Simulation summary

crystal & symmetry & system & method & result \\
\hline
Sc10Ga3As3 & P-62m & Ge substituting for Ga, 1 in 6 & r2SCAN+SOC & N(E) within ~0.4 eV of EF 0.629 states/eV per atom \\
Ti3GaC & Cmmm & neutral C vacancy, 30-atom cell & r2SCAN & mean radial shift ⟨Δr⟩ of the defect's first neighbours (negative if inward) -0.036 Å; displacement d_max of the most displaced host atom 0.119 Å \\